First-principles data

amorphous 3:2:1 indium-gallium-zinc oxide, O atom (of a hydroxyl; neighbours Ga at 2.04 Å (which has 5 O), In at 2.19 Å (6 O), In at 2.27 Å (4 O); H at 0.983 Å; 0.98 Å from the defect) at interstitial H (charge -1; as a hydroxyl; nearest metals Ga at 2.5 Å, Ga at 2.6 Å, Ga at 2.6 Å, In at 2.8 Å and In at 2.8 Å) / r2SCAN ΔSCF (remark: a learned potential made the glass; it may ionize in a larger cell; metals trap two of the electrons, and in HSE06 such forms are almost never as stable as charge +1; includes a lasting rearrangement of the glass; without the cell's charged background, about 0.2 eV higher per unit of positive charge) / XPS chemical shift ΔEb of the O 1s level relative to its mean in the defect-free film: 1.71 eV
short-circuited TiN(111)/wz-Al0.67Sc0.33N(0001)/TiN(111) heterostructure with each electrode terminated by its Ti plane, 8 cation planes thick, ordered alloy with zigzag chains of the rarer cation, rock-salt TiN strained to fit the film, abrupt single-domain model, polarized from bottom to top, with one N vacancy in the layer of cation plane 7 from the bottom, one per 55 Å², neutral cell, planes counted from the interface that the polarization points away from / r2SCAN+rVV10 (remark: not checked against measurements; the electrode is strained by up to 5.6%) / Fermi-level-referenced band shift from the defect at cation plane 7: -0.70 eV / Fermi-level-referenced band shift from the defect at cation plane 8: -0.30 eV
gaseous GaMe(SMe), name: (methanethiolato)(methyl)gallium / G0W0@ωB97X-D3(BJ)//ωB97X-D3(BJ) (remark: not checked against measurements) / binding energy of the occupied level numbered 1 from the HOMO, degenerate sets counted once: 7.5 eV / binding energy of the occupied level numbered 2 from the HOMO, degenerate sets counted once: 9.1 eV / binding energy of the occupied level numbered 3 from the HOMO, degenerate sets counted once: 9.7 eV / binding energy of the occupied level numbered 4 from the HOMO, degenerate sets counted once: 10.3 eV / binding energy of the occupied level numbered 5 from the HOMO, degenerate sets counted once: 11.7 eV / binding energy of the occupied level numbered 6 from the HOMO, degenerate sets counted once: 12.1 eV
amorphous In-Ga mixed oxide with a molar In-to-Ga ratio of 3:1, Ga atom (bonded to 4 O; 3.74 Å from the defect) at an O vacancy holding one H (charge +1; as H on metal; the missing O was bonded to 3 In and 1 Ga; nearest metals In at 2.1 Å, In at 2.1 Å, Ga at 2.4 Å, In at 2.6 Å and In at 3.6 Å) / r²SCAN (remark: such values missed their lab check; a learned potential made the glass) / ⁷¹Ga quadrupolar coupling constant C_Q: 17.2 MHz / quadrupolar asymmetry: 0.13
cubic hafnium carbide HfC in Fm-3m, No. 225, mode I cleavage on (111), cut between atomic planes 1.34 Å apart, with Hf outermost on one side and C on the other / r2SCAN+rVV10 on r2SCAN geometries (remark: not checked against measurements; r2SCAN probably overstates the clean faces' magnetism; may depend on the slab's thickness) / relaxed W_sep (1×1 cell, total for the two surfaces): 11.07 J/m²
tetragonal NbAl3 intermetallic in I4/mmm, No. 139, silicon diffusing by the vacancy mechanism, on Al's site, paired with a vacancy of Al / RPBE on r2SCAN geometries (remark: not checked against measurements; activation energies built on it missed their lab check) / activation energy for migration within the (001) plane: 1.07 eV / upper limit on the migration energy for diffusion in all three dimensions: 1.26 eV / maximum saddle-point energy of the dopant-moving jumps, with the lowest dopant–vacancy pair as zero: 1.03 eV
gas-phase reaction cyclo[CH2CH2CHCHCHCHCHCH] → cyclo[CCCH2CH2CHCHCHCH] + H2 / rev-vdW-DF2//PBE0-D3(BJ) (remark: not checked against measurements) / enthalpy change for the reaction at 298 K: 125.2 kJ/mol
one Cd atom on free-standing monolayer 1T-ZrS2 with one S vacancy in the upper face / HSE06+rVV10 on r2SCAN+rVV10 geometries (remark: not checked against measurements; assumes that the spin changes freely) / penetration barrier from above, relative to the landing site: 3.13 eV / penetration barrier from below, relative to the landing site: 2.18 eV
polar o-HfO2 with 12.5% of the cations replaced by Ti, (111) film at -2% biaxial strain, one quasi-random Hf28Ti4O64 cell, uniform polarization reversal through the tetragonal structure / HSE06 on r2SCAN+rVV10 geometries (remark: not checked against measurements; the tetragonal structure is distorted) / energy barrier to polarisation reversal, ΔEb: 34.1 meV per formula unit
amorphous In2O3, In atom (bonded to 4 O; 3.78 Å from the defect) at interstitial H (charge -1; as H on metal; nearest metals In at 1.7 Å, In at 3.1 Å, In at 3.1 Å, In at 3.2 Å and In at 3.5 Å) / r²SCAN (remark: such values missed their lab check, which had only other elements; a learned potential made the glass; usually not the lowest form at this charge; includes a lasting rearrangement of the glass) / ¹¹⁵In C_Q: 278 MHz / quadrupolar asymmetry: 0.61
bare (100) face of Si with tilted dimers in p(2×2) periodicity, one impact of a neutral 25 eV H atom, incident along the normal, on a line that passes 1.79 Å from Si at the top and 0.84 Å from Si 1.4 Å below the top, slab at 0 K, at the moment of the greatest force on the projectile / r²SCAN (remark: not checked against measurements; the pseudopotentials make the closest collision's repulsion too low; one trajectory, not a mean) / potential energy change ΔE_pot from the resting slab and far-off projectile: 20.61 eV
Be-substituted InAlP2 (P-4m2, 3.12% of In atoms replaced, dopant density 3.4×10²⁰ cm⁻³), ordered alloy, periodic array of neutral dopants, at the undoped r2SCAN lattice, no spin-orbit coupling / r²SCAN (remark: the same calculation in HSE06 missed its lab check) / optical (conductivity) effective mass of holes: 0.596 m_0 / unscreened plasma energy ħω_p: 0.887 eV
amorphous 2:1:3 indium-gallium-zinc oxide, In atom (bonded to 5 O at 2.05 to 2.18 Å), defect-free, quenched sample 7 / r2SCAN with semicore states (remark: such values missed their lab check, which had only other elements; a learned potential made the glass) / ¹¹⁵In C_Q: 167 MHz
monoclinic HfO2 in P21/c, No. 14, lanthanum incorporated on the hafnium sublattice paired with sulfur incorporated on the oxygen sublattice, charge 0, spin 1/2, on the O site with 3 Hf at a mean 2.08 Å, about C1 symmetry, nucleus: Hf with 7 O at 2.05 to 2.26 Å and 1 S at 2.74 Å, 2.74 Å from the atom with the most spin / HSE06 (remark: this charge is never the stable one; the isotropic part lacks core polarization) / smallest-magnitude principal value of the ¹⁷⁷Hf hyperfine tensor: -10.3 MHz / principal component of A(¹⁷⁷Hf) with the second-largest magnitude: -11.0 MHz / principal component of A(¹⁷⁷Hf) with the largest absolute value: -11.6 MHz
gallium nitride GaN, scandium incorporated on the gallium sublattice paired with a vacant gallium site, charge 0, spin 3/2, about Cs symmetry, nucleus: N with 3 Ga at 1.92 to 1.94 Å, with the most spin, mean of 2 alike / HSE06 / Np↑ − Np↓ in the atom's PAW sphere: 0.525 electrons
reaction Ti(C6H6)2(g) + 6 Al(CH3)2Cl(g) + 9/2 H2(g) → Al3Ti(s) + 3 Al(CH3)Cl2(g) + 2 C6H6(g) + 9 CH4(g) / ωB97M-V with measured sublimation enthalpies and rev-vdW-DF2's formation energy of the solid (remark: this method missed its lab check) / reaction enthalpy at 298 K: -6.81 eV
(111) face of TiN with NH filling all positions of the missing next nitrogen layer, S atom (in CH3O3S, which has no bond to the surface; bonded to 3 O and C) of reacted MeSO3H (split into CH3O3S (with no bond to the surface) and H (on N)), coverage 1.08 per nm² / r2SCAN on r2SCAN+rVV10 geometries (remark: an idealized termination; other products may be lower; the hole is probably overscreened in this small cell) / S Bader charge (core-hole state, incl. hole charge): 2.39 e / number of electrons gained by the adsorbate on core-hole formation from Bader analysis, which overestimates the charge transfer: 0.18
beta-Ga2O3 in C2/m, C on O's site next to Sn on Ga's site, charge -1, on the O site with 4 Ga at 1.87 to 2.07 Å and the Ga site with 6 O at 1.94 to 2.07 Å / r²SCAN (remark: such values missed their lab check) / initial-state O 1s core-level binding energy shift relative to the pristine crystal for an atom 3.1 Å from the defect center (2nd highest value among 4 inequivalent site types at that distance): -0.51 eV / initial-state O 1s ΔBE referenced to the defect-free host (1 atom, distance to defect center 3.1 Å, algebraic maximum over 4 nonequivalent sites at that distance): 0.01 eV / O 1s binding-energy shift from the defect-free crystal in the initial-state approximation (average of 2 atoms 3.8 Å from the defect center): -0.55 eV / O 1s EB(defective) − EB(pristine) in the initial-state picture for an atom 3.9 Å from the defect centre: -0.55 eV
O-Al2 dangling bond near the amorphous-Al2O3/monolayer-MoS2 heterointerface, 1.7 Å into the amorphous Al2O3 from interface 1, total charge 0, reaction: O-H + H′2 → O-H′ + HH′ / HSE06+D3(BJ) + transition-state theory with a kT/h prefactor (remark: one path at one site in one model; an end point may not be fully relaxed; not checked against measurements) / log10(k_reverse [s⁻¹]) at 125 °C, incl. ZPE: -0.6 / log10(k_reverse [s⁻¹]) at 400 °C, incl. ZPE: 5.1
gas-phase protolysis Ni(Me-amd)2 + HCOOH → Ni(Me-amd)(HCOO) + HMe-amd, HMe-amd: N,N'-dimethylacetamidine, Me-amd: N,N'-dimethylacetamidinate / transition-state theory with Eckart tunneling on PBE0-D3(BJ)//ωB97X-D3(BJ) (remark: the same calculation in ωB97M-V missed its lab check on rates; spin-contaminated; overstated, as the saddle lies below the reactants) / log10 of the high-pressure-limit rate constant (cm³ molecule⁻¹ s⁻¹) at 100 °C: -9.6 / log10 of the high-pressure-limit rate constant (cm³ molecule⁻¹ s⁻¹) at 200 °C: -10.4 / log10 of the high-pressure-limit rate constant (cm³ molecule⁻¹ s⁻¹) at 300 °C: -11.1 / log10 of the high-pressure-limit rate constant (cm³ molecule⁻¹ s⁻¹) at 400 °C: -11.6
amorphous 4:1:1 indium-gallium-zinc oxide, O atom (bonded to 2 In and 1 Zn at 1.98 to 2.11 Å), defect-free, quenched sample 7 / LAK on r2SCAN geometries (remark: such values missed their lab check; a learned potential made the glass) / C_Q(¹⁷O): 5.10 MHz
amorphous In-Zn mixed oxide with a molar In-to-Zn ratio of 2:1, Zn atom (bonded to 4 O; 3.68 Å from the defect) at two interstitial H from a split H2 (charge 0; as one H on metal and a hydroxyl; the metals nearest to either H are Zn at 1.8 Å, In at 2.0 Å, Zn at 2.5 Å, In at 2.6 Å and In at 2.6 Å) / LAK on r2SCAN geometries (remark: such values missed their lab check; a learned potential made the glass) / C_Q (e²qQ/h) of ⁶⁷Zn: 31.2 MHz
near-interface Si dangling bond with three C neighbours at nitrided SiO2 on the (0001) and (000-1) faces of 4H-SiC, 0.7 Å into the 4H-SiC from interface 1, the Si face, (0001), of 4H-SiC against nitrided SiO2, total charge 0, reaction: Si-H + NH3 → Si-NH2 + H2 / HISS (remark: one path at one site in one model; an end point may not be fully relaxed; not checked against measurements) / reverse activation energy: 0.32 eV
polar orthorhombic (Pca21) ZrO2 with Mg on 3.12% of the cation sites and W on 3.12% of the cation sites, stress-free, one quasi-random Zr30MgWO64 cell, uniform polarization reversal with oxygen crossing the cation planes, through Pbcm / r2SCAN+rVV10 (remark: this method missed its lab check; real films switch at far lower fields) / intrinsic coercive field from max. dE/dP along the path, forward switching: 13.8 MV/cm / Ec (intrinsic, max. path slope, backward): 13.8 MV/cm
amorphous 3:1:1 indium-gallium-zinc oxide, O atom (bonded to 2 In and 1 Zn; to 2 In and 2 Zn without the defect; 2.99 Å from the defect) at an O vacancy with one H 3.9 Å away (charge -1; as H on metal; the missing O was bonded to 2 In and 1 Zn; the metals nearest to the vacant site are Ga at 1.1 Å, Zn at 1.8 Å, Zn at 2.0 Å, In at 3.3 Å and Zn at 3.4 Å) / r²SCAN (remark: such values missed their lab check; a learned potential made the glass; it may ionize in a larger cell; metals trap two of the electrons, and in HSE06 such forms are almost never as stable as charge +1) / C_Q(¹⁷O): -3.70 MHz / quadrupolar asymmetry: 0.47
zinc selenide ZnSe, vacant zinc site, in its lowest form at each charge / r²SCAN (remark: not checked against measurements) / relaxation volume of the defect with charge 0: -0.4 Å^3 / minimum dE_f/dε over defect orientations for biaxial tensile strain in the (001) plane, charge state 0: -33 meV/% / (dE_f/dε_∥)_max over orientations, (001) biaxial strain, tension positive, q = 0: 71 meV/% / strain sensitivity of the defect formation energy under [110] uniaxial tensile stress, signed minimum over orientations (q = 0): -17 meV/% / rate of change of the formation energy with uniaxial-stress tensile strain along [110], q = 0, highest value over orientations: 64 meV/%
bare (111)-oriented aluminum surface, ordered monolayer of the thiol C6H5F9S (R-SH → RS* + ½ H2, R = 1H,1H,2H,2H-perfluorohexyl), 2.42 molecules per nm², 1 per cell / optB88-vdW on rev-vdW-DF2 geometries (remark: not checked against measurements; noisy by about 0.05 eV) / surface work function prior to functionalisation: 4.21 eV
amorphous Ga-Zn oxide (Ga:Zn = 1:5), Zn atom (bonded to 4 O; 2.55 Å from the defect) at interstitial H (charge -1; as a hydroxyl; nearest metals Zn at 2.4 Å, Zn at 2.5 Å, Zn at 2.5 Å, Zn at 2.6 Å and Ga at 2.8 Å) / LAK on r2SCAN geometries (remark: such values missed their lab check; a learned potential made the glass; metals trap two of the electrons, and in HSE06 such forms are almost never as stable as charge +1; includes a lasting rearrangement of the glass) / C_Q (e²qQ/h) of ⁶⁷Zn: 30.1 MHz
intermediate in the gas-phase formation of SnH3Cl and AlH2Cl from SnH2Cl2 and AlH3 via ligand exchange, singlet, with both the old and the new bonds / ωB97M-V//ωB97X-D3(BJ) (remark: not checked against measurements) / enthalpy at 298 K with respect to the infinitely separated reactants: -57.0 kJ/mol
cubic Au in Fm-3m, No. 225, carbon interstitial paired with a monovacancy / r²SCAN / defect relaxation volume (216-site supercell): 4.3 Å^3 / separation between the defect atom and its nearest Au neighbour: 2.07 Å / C defect to vacant-site-center distance: 2.26 Å / net atomic charge of the C defect atom from Bader analysis: -0.42 e
Mo in Im-3m, solute Pt on the (110) surface, unreconstructed, with the step along [1-11], on the vicinal (5 4 -1) surface with terraces 11.5 Å wide, one Pt per 8.1 Å of step, with Pt in place of a top-layer Mo atom at the step's foot / PBEsol (remark: converged only to about 0.04 eV) / WF shift vs. the pristine surface: 0.03 eV
bond cleavage in Ta(NH)F5* yielding Ta(NH)F4* + F* on ε-TaN(10-11) terminated by N atoms / rev-vdW-DF2 (remark: this method missed its lab check) / activation energy from the adsorbed reactant: 0.08 eV